Calculated properties

## ZrB2 (space group P6/mmm), F trapped at a vacancy of B, F next to 3 Zr and 4 B
PBEsol on rescaled r2SCAN geometries results
remark: not checked against measurements
Eb of interstitial F to the vacancy (no ZPE, Eb > 0 for attraction): 3.39 eV
F–vacancy binding energy (relative to interstitial F, positive for attraction, with r2SCAN ZPE correction): 3.39 eV

## CoSi2 (space group Fm-3m), fluorine trapped by the cobalt vacancy, F coordinated by 2 Si
r²SCAN results
remark: not checked against measurements
Eb of interstitial F to the vacancy (no ZPE, Eb > 0 for attraction): 1.26 eV
E_bind(F_i–vacancy) incl. ZPE (attraction positive): 1.26 eV

## TiTaN2 (space group I41/amd), F trapped at a vacancy of N, F next to 3 Ta and 3 Ti and 12 N
r²SCAN results
remark: not checked against measurements; the real crystal is probably full of vacancies, unlike this ideal one
Eb of interstitial F to the vacancy (no ZPE, Eb > 0 for attraction): 3.23 eV
E_bind(F_i–vacancy) incl. ZPE (attraction positive): 3.27 eV